First-principles data

[LAK on r²SCAN geometries] amorphous InGaZnO4 of low density (4.75 g/cm³), H that isn't a hydroxyl's at an O vacancy holding one H (charge 0; with one electron trapped on metals) (remark: not checked against measurements; a learned potential made the glass; such forms are almost never the stable ones; some sites may ionize in a larger cell; some sites have a separate and much higher structure than the next lower charge's): Fermi contact term for ¹H, mean over the 6 sites bonded to 1 In and 1 Ga = 23 MHz, Fermi contact term for ¹H, mean over the 5 sites bonded to 1 In and 1 Zn = 47 MHz
[LC-ωPBE-D3(BJ)/SMD//B3LYP-D4] cleavage of the Si–O bond in Si(OSiH₃)₂(CH₃)-OSiH₃, a molecular model of low-k organosilicate glass, by aqueous H₃PO₄, extra explicit waters: 3, etchant: 1 M, mechanism: associative (remark: this method missed its lab check): Gibbs free energy of the intermediate (adduct) relative to the separated reactants at 25 °C = 75.9 kJ mol⁻¹
[HSE06] 4H-SiC in P63mc, interstitial Si, 4H polytype, charge +1, spin 1/2, about C1 symmetry, nucleus: Si with 4 C at 1.82 to 2.03 Å and 1 Si at 2.35 Å, 3.43 Å from the atom with the most spin (remark: this charge is never the stable one; probably depends on the cell's size; sensitive to the k-mesh; rough, as it's sensitive to the k-mesh; the isotropic part lacks core polarization): smallest-magnitude principal value of the ²⁹Si hyperfine tensor = -33.2 MHz, median-magnitude eigenvalue of A(²⁹Si) = -34.3 MHz, largest-magnitude principal component of A(²⁹Si) = -51.1 MHz
[HSE06] sapphire (Al₂O₃), Ir in an interstitial position, charge 0, spin 1/2, about C1 symmetry, nucleus: Al with 6 O at 1.85 to 1.97 Å, 4.11 Å from the atom with the most spin (remark: this charge is never the stable one): quadrupole coupling constant CQ(²⁷Al) = 1.91 MHz, quadrupole asymmetry parameter = 0.62, local spin population from Voronoi analysis = 0.006 electrons, atomic s spin population ρs (PAW sphere) = 0.002 electrons, p contribution to the site's PAW-sphere spin magnetisation = 0.003 electrons, d-orbital spin population in the atom's PAW sphere = 0.001 electrons
[r²SCAN+rVV10] H-Ge(100) surface (2×1, 1 H on each dimer atom), etch step (*Ge)GeI3 → *GeI + GeI2(g) (GeI2 leaving; once the site has reacted with 2 HI), in-plane cell area of 1.28 nm² (remark: not checked against measurements; may include the relief of strain in an etched pit): ΔE to the adsorbed products, before desorption = 0.29 eV
[r2SCAN] heavily Zn-doped InAlP₂ (P-4m2) with 3.12% substitution on the In sublattice (3.4×10²⁰ cm⁻³), atomically ordered alloy, neutral dopants on a regular lattice, r2SCAN cell of the dopant-free crystal, SOC off (remark: not checked against measurements): ratio of doped to pristine band group velocity at the Fermi level, with supercell folding corrected for = 0.98, Fermi-surface spectral weight of the unfolded band = 88 %, Zn-derived fraction of the band at the Fermi level EF = 2.5 %, Fermi-surface band character from the original atom on the dopant site, before substitution = 0.5 %
[PBEsol] OH-terminated α-cristobalite SiO₂(101) with 4.9 single Si-OH groups per nm², band of the O-H stretch of weakly hydrogen-bonded OH bonded to La and Si (mixed with the O-H stretch of weakly hydrogen-bonded OH bonded to Si; one mode per cell) at the reacting site after the step La-O-H* + Hf(NMe2)4 → La-O-Hf(NMe2)3* + HNMe2 (earlier: LaCp3 binds at O-H and loses Cp as CpH, then H2O replaces the grafted group's Cp with OH, releasing CpH (twice)), simulation cell of 1.6 nm² (remark: another conformer than in r2SCAN+rVV10; other bonds also changed, which the equation doesn't show; the product may have lower forms): average bond length for the stretching mode = 0.983 Å
[PBEsol + non-self-consistent spin-orbit coupling on rescaled r²SCAN geometries] Al₃Hf in I4/mmm, free-standing (112) slab, 1.17 nm thick,, D0₂₂ (tI8) phase, 5-atomic-layer film, temperature 300 K, current flowing along [111̄] (remark: not checked against measurements): ballistic conductance per unit width for a Fermi level shift of -0.2 eV = 5.46 G₀/nm, ballistic conductance per unit width for a Fermi level shift of -0.1 eV = 5.10 G₀/nm, ballistic conductance per unit width for a Fermi level shift of +0.1 eV = 6.88 G₀/nm, ballistic conductance per unit width for a Fermi level shift of +0.2 eV = 6.52 G₀/nm
[PBEsol (partly with r²SCAN force constants) + T-matrix and Boltzmann transport] wurtzite ZnO in P6₃mc, substitutional Mn impurity at the Zn site, charge state 0, 5 unpaired spins, defect concentration 1e20 cm⁻³, isotropic average (remark: the same calculation in r2SCAN missed its lab check; leaves out scattering by the defect's spin or reorientation): κL (300 K, boundary MFP 20 nm) = 9.81 W/m·K, κL (300 K, boundary MFP 100 nm) = 19.0 W/m·K, κL (300 K, boundary MFP 1000 nm) = 31.2 W/m·K
[BEEF-vdW on rev-vdW-DF2 geometries] bare RuAl(110), ordered monolayer of the sulfonic acid C8H18O3S (R-SO3H → RSO3* + ½ H2, R = octyl), 3.99 molecules per nm², 1 per cell (remark: this kind of calculation missed its lab check; r2SCAN+rVV10's magnetism here may be an artefact; such changes were mostly too negative): work function shift ΔΦ on coating = -0.49 eV
[DD-PBE0 on HSE06 geometries] wurtzite AlN in P63mc, S on N's site next to Sc on Al's site, charge 0, spin 1/2, about Cs symmetry, nucleus: N with 3 Al at 1.83 to 1.85 Å and 1 Sc at 2.14 Å, 2.14 Å from the atom with the most spin: ¹⁴N Fermi contact hyperfine constant = -1.27 MHz, nitrogen-14 anisotropic hyperfine parameter (A∥ − a)/2 = 1.24 MHz, quadrupolar coupling constant CQ for nitrogen-14 = -0.82 MHz, local spin population from Voronoi analysis = 0.034 electrons
[TASK] C_Si near the nitrided SiO₂/4H-SiC(112̄0) heterointerface, 0.9 Å into the 4H-SiC from interface 1, at a site bonded to 1 C + 2 N + 1 O (remark: one site in one model; the same calculation in HSE06 missed its lab check): spacing of the (q/q−1) and (q+1/q) charge transition levels, U_eff = ε(q/q−1) − ε(q+1/q), at q = 0 = 3.13 eV, spacing of the (q/q−1) and (q+1/q) charge transition levels, U_eff = ε(q/q−1) − ε(q+1/q), at q = -1 = 0.26 eV
[r²SCAN with half a core hole] In₂O₃ (amorphous), O atom (neighbours In at 2.08 Å (which has 5 O), In at 2.20 Å (6 O), In at 2.29 Å (5 O), In at 2.45 Å (6 O); 2.32 Å from the defect) at an O vacancy (charge +2; the missing O was bonded to 4 In; nearest metals In at 2.5 Å, In at 2.5 Å, In at 2.5 Å, In at 2.7 Å and In at 3.5 Å), broadening of 1 eV, energy axis shifted so the ZnO peak matches experiment (remark: not checked against measurements; a learned potential made the glass): O K-edge XANES peak height (absolute cross section, peak 1 of 3) = 0.88 Mb, O K-edge XANES peak height (absolute cross section, 2nd of 3 peaks) = 0.90 Mb, absolute height of the 3rd of 3 oxygen K-edge absorption peaks = 0.41 Mb
[r²SCAN with HSE06 band edges] cubic AlP, substitutional Ir impurity at the Al site: maximum stable charge state = 2 e, lowest thermodynamically stable charge state = -1 e
[harmonic transition-state theory on rev-vdW-DF2] the reaction SiF4* → SiF3* + F* on Si-terminated Mo3Si(110) precovered with 14.8 F per nm², 1.35 nm² cell (remark: this method missed its lab check on clean surfaces' barriers; the layer has a lower arrangement that the search missed; the barrier may be too high, as the path starts above the reactants' lowest state; the surface itself rearranges; counts from the reactant's rearranged layer; the top may be too high, as its layer is in a higher form than the reactant's; may include a further rebuilding of the surface): common logarithm of the reaction probability per surface collision from the gas phase at 300 °C, layer blocking not included = -25.0
[transition-state theory on rev-vdW-DF2 on r²SCAN+rVV10 geometries] amorphous phase of GeSe, one H2O molecule (remark: not checked against measurements; a learned potential made the glass; may hold only below about 10^4 Pa; uncertain by an order of magnitude or more; a real film may be far more permeable; in some cells a lower path may be missing, or what the saddle joins is unconfirmed, or the barrier is only a lower bound for its path): base-10 logarithm of the dilute-gas permeability P in mol/(m s Pa) at 25 °C, median across 5 cells = -29.4
[optB88-vdW//rev-vdW-DF2] reaction Cu(CF2C(O)CHC(CF3)O)(hfac)* → Cu(hfac)* + CF2C(O)CHC(CF3)O* on Al/Cu-terminated η2-CuAl(001) (axes b < c < a), hfac: hexafluoroacetylacetonate (remark: the same calculation in rev-vdW-DF2 missed its lab check; the barrier may be too low, as DFT didn't follow the whole path): reaction barrier measured from the adsorbed reactant = 0.15 eV
[optB88-vdW//rev-vdW-DF2] the reaction Ir(hfac)* + H* → Ir* + Hhfac* on Ir(111), Hhfac: hexafluoroacetylacetone (enol), hfac: hexafluoroacetylacetonate (remark: this method puts whole depositions too far uphill): energy change of the surface reaction, each species adsorbed on its own = 0.52 eV
[RPBE on r²SCAN geometries] GaP in F4̄3m, primary P recoil, PKA coordinated by 4 Ga, 144-atom supercell, 0 K, recoil direction [0.17 -1 0.01], 48° from the direction to a bonded neighbor, impact parameter 1.6 Å with the Ga atom 4.2 Å ahead, single trajectory, PKA energy 17.2 eV (remark: not checked against measurements): stored energy of the relaxed damage = 7.26 eV
[PBEsol ΔSCF on HSE06 geometries] amorphous Al₂O₃ on an amorphous InGaZnO₄ substrate, Zn atom (bonded to 4 O at 1.94 to 2.05 Å; 2.9 Å from the defect's centre; 0.3 Å into the amorphous InGaZnO4 from the interface) at C on O's site with added H (charge +7; 2.8 Å into the amorphous InGaZnO4 from the interface) in a stack (remark: atoms' shifts narrowly missed their lab check; one small model of the interface; includes a wider rearrangement of the stack; an unsure alignment; atoms move off their sites): defect-induced shift in the Zn 2p binding energy of the same atom = 2.12 eV, Zn 2p chemical shift due to initial-state effects, relative to the same atom in the defect-free system = 2.08 eV, final-state term of ΔEB(Zn 2p) relative to the same atom in the defect-free model = 0.04 eV
[r²SCAN+rVV10] initially bare rutile-phase SnO₂(110) with O replaced by F (2 F per O) at an areal density of 7.0 O nm⁻², reaction O(surface) + 2 HF(g) → 2 F(surface) + H2O(g), cell area 1.29 nm² (remark: not checked against measurements; a rebuilt layer, which a real surface needn't reach; sensitive to the slab's thickness): mean reaction energy between zero coverage and this coverage = -1.35 eV, average reaction energy from 4.7 per nm² to this coverage = -0.35 eV
[HSE06+D3(BJ)//r²SCAN+rVV10] single Zn adatom on one-layer WS₂ (remark: the same calculation in r2SCAN+rVV10 missed its lab check on metal adatoms): E_ads (vs. isolated atom, negative = bound) = -0.404 eV
[r2SCAN] amorphous oxide with a metal composition of In:Ga:Zn = 3:1:2, Ga atom (bonded to 4 O; 3.75 Å from the defect) at two interstitial H from a split H2 (charge 0; as one H on metal and a hydroxyl; the metals nearest to either H are Zn at 1.6 Å, Zn at 1.9 Å, Ga at 2.3 Å, Zn at 2.5 Å and In at 2.7 Å) (remark: such values missed their lab check; a learned potential made the glass; includes a lasting rearrangement of the glass): ⁷¹Ga C_Q = 11.5 MHz, η (EFG) = 0.43
[DD-RSH-CAM] ordered AlSb₀.₁₂₅As₀.₈₇₅ in F4̄3m, substitutional Er impurity at the Al site, ordered alloy, 16e, As×4 at 2.48 Å on average: d_min(Er–As), q = 0 = 2.72 Å, off-center displacement of Er (charge state 0) = 0.06 Å
[PBE0-D3(BJ)//ωB97X-D3(BJ)] the gas-phase dissociation Mn(OH)(acac) → Mn(acac) + OH, acac: acetylacetonato (remark: not checked against measurements): BDE(0 K) = 4.23 eV
[optB88-vdW on rev-vdW-DF2 geometries] clean Pt(111), ordered monolayer of the carboxylic acid C12H24O3 (R-COOH → RCOO* + ½ H2, R = 11-hydroxyundecyl) (remark: this kind of calculation missed its lab check): grafting density σ with minimum energy per molecule (σ = 3.75, 4.28 or 5) = 4.28 molecules/nm²
[HSE06] ordered Hf₀.₅Zr₀.₅O₂ in Pc, pair made of a substitutional Si impurity at the Hf site and a substitutional Si impurity at the Hf site, polar orthorhombic phase, Hf and Zr in alternate (001) planes, charge +1, spin 1/2, about C1 symmetry, nucleus: Zr with 7 O at 2.04 to 2.33 Å, 2.33 Å from the atom with the most spin (remark: a lower, rearranged state exists; the isotropic part is numerically unsure by about 3 MHz; the isotropic part lacks core polarization): a_iso(⁹¹Zr) = 6.98 MHz
[LAK on r²SCAN geometries] amorphous In-Ga-Zn oxide (In:Ga:Zn = 5:1:6), O atom (bonded to 1 In, 1 Ga and 2 Zn; 3.39 Å from the defect) at an O vacancy holding two H (charge +2; as one H on metal and a hydroxyl; the missing O was bonded to 4 Zn; nearest metals Zn at 1.9 Å, Zn at 1.9 Å, Zn at 2.0 Å, Zn at 2.0 Å and Ga at 3.6 Å) (remark: such values missed their lab check; a learned potential made the glass): ¹⁷O quadrupolar coupling constant C_Q = -1.36 MHz
[r2SCAN] amorphous Ga-Zn oxide (Ga:Zn = 2:1), O atom (bonded to 2 Ga and 1 Zn; 3.52 Å from the defect) at interstitial H (charge -1; as a hydroxyl; nearest metals Ga at 2.4 Å, Ga at 2.6 Å, Ga at 2.9 Å, Zn at 3.0 Å and Ga at 3.1 Å) (remark: not checked against measurements; a learned potential made the glass; metals trap two of the electrons; without the cell's charged background, about 0.2 eV higher per unit of positive charge; with the core hole its sign may differ): initial-state O 1s core-level shift (CLS) from the mean O binding energy in the defect-free film = -0.01 eV, initial-state chemical shift of the O 1s XPS binding energy from the same atom's defect-free value = 0.00 eV
[PBEsol on HSE06 geometries] c-Si, pair made of a substitutional Au dopant and a substitutional Ga dopant, q = +1, S = 1/2, approximate Cs symmetry: total spin population on the Au atoms = 0.12 electrons, total spin population on the Ga atoms = 0.02 electrons, total spin population on the Si atoms = 0.86 electrons
[PBEsol ΔSCF on r²SCAN+rVV10 geometries] Cl-terminated Si₀.₅Ge₀.₅(100)-(2×1) (one Cl per dimer atom), I atom (in H2ISi; bonded to Si) of reacted SiH2I2 (split into ClH2ISi (with Cl from the slab, with no bond to the surface) and I (on Ge)), θ = 0.82 nm⁻² (remark: not checked against measurements; one random arrangement of the alloy; other products may be lower): I 3d5/2 XPS chemical shift referenced to the I atom bonded to Si in the free SiH₂I₂ molecule = -0.95 eV
[HSE06 ΔSCF on r²SCAN geometries] amorphous oxide with a metal composition of In:Ga:Zn = 2:1:2, O atom (neighbours Ga at 1.87 Å (which has 4 O), In at 2.06 Å (4 O), In at 2.09 Å (5 O)), quenched structure 7, no defects (remark: not checked against measurements; a learned potential made the glass): O 1s BE shift vs. mean O BE of the defect-free film = 0.35 eV